Calculated properties

Within PBEsol, V<sub>3</sub>WC<sub>4</sub> (P-3m1, #164) is found to have a heat of formation of -0.2 eV/atom. Within PBEsol, Heusler FeRu<sub>2</sub>Si is found to have a heat of formation of -0.4 eV/atom. Within PBEsol, Si<sub>2</sub>CGe (P3m1, #156) is found to have a heat of formation of 0.4 eV/atom. Within PBE+U, V<sub>4</sub>SrO<sub>10</sub> (P-1, #2) is found to have a heat of formation of -2.6 eV/atom. Within PBE, BiKGe<sub>2</sub>P<sub>4</sub> (I-4, #82) is found to have a heat of formation of 0.1 eV/atom. LuYAl2O6 (I-42m) was studied in PBE (remark: doubtful: it includes the strain energy of another functional's geometry), where its heat of formation equals -3.2 eV/atom. Within PET-MAD-S 1.6 (machine-learned potential), AlTlMg<sub>2</sub>Br<sub>8</sub> (Cmmm, #65) is found to have a heat of formation of -1.4 eV/atom. Sc<sub>4</sub>Li<sub>12</sub>SO<sub>11</sub> (Amm2, #38) was studied in PBEsol, where its heat of formation equals -2.2 eV/atom.